crystal & symmetry & case & theory & remark & result \\
\hline
HfZrO4 & Pc & interstitial N, polar orthorhombic phase, Hf and Zr in alternate (001) planes, charge +3 & r²SCAN & such values missed their lab check, which had only other elements; the frozen core may make Hf's shifts 10 to 20% too large & defect-induced change in the 4f binding energy of one hafnium atom 2.3 Å from the center of the defect (initial-state model, relative to the perfect crystal) 0.55 eV; defect-induced change in the 4f binding energy of one hafnium atom 2.4 Å from the center of the defect (initial-state model, relative to the perfect crystal) 0.65 eV; defect-induced change in the 4f binding energy of one hafnium atom 3.4 Å from the center of the defect (initial-state model, relative to the perfect crystal) 0.43 eV \\
monoclinic HfO$_2$ & - & nitrogen-nitrogen pair (N$_\text{i}$–N$_\text{i}$), -2 charge state, on the oxygen site with 3 hafnium neighbors between 2.04 and 2.14 Å & r²SCAN & such values missed their lab check, which had only other elements & defect-induced change in the 4f binding energy of one hafnium atom 1.9 Å from the center of the defect (initial-state model, relative to the perfect crystal) -0.28 eV; defect-induced change in the 4f binding energy of one hafnium atom 2.0 Å from the center of the defect (initial-state model, relative to the perfect crystal) -0.14 eV; defect-induced change in the 4f binding energy of one hafnium atom 2.3 Å from the center of the defect (initial-state model, relative to the perfect crystal) -0.35 eV; defect-induced change in the 4f binding energy of one hafnium atom 3.2 Å from the center of the defect (initial-state model, relative to the perfect crystal) -0.44 eV; defect-induced change in the 4f binding energy of one hafnium atom 3.3 Å from the center of the defect (initial-state model, relative to the perfect crystal) -0.54 eV \\
hafnon (HfO$_4$Si) & - & germanium atom occupying a hafnium lattice site, q = 0 & r²SCAN & such values missed their lab check, which had only other elements & initial-state chemical shift of the Hf 4f binding energy with respect to the defect-free host, averaged over 2 atoms located 3.5 Å from the center of the defect 0.03 eV \\